DFT results

DFT (r2SCAN) predicts that ceric oxide in Fm-3m (fluorite structure, (001)[100] shear, other stress components relaxed) has a separation of the cerium–oxygen neighbours most extended by the load when sheared to 0% strain of 2.356 angstrom, a separation of the cerium–oxygen neighbours most extended by the load when sheared to 1.4% strain of 2.366 angstrom, a separation of the cerium–oxygen neighbours most extended by the load when sheared to 3.5% strain of 2.382 angstrom, a separation of the cerium–oxygen neighbours most extended by the load when sheared to 7% strain of 2.410 angstrom, a separation of the cerium–oxygen neighbours most extended by the load when sheared to 10.5% strain of 2.441 angstrom and a separation of the cerium–oxygen neighbours most extended by the load when sheared to 14% strain of 2.474 angstrom.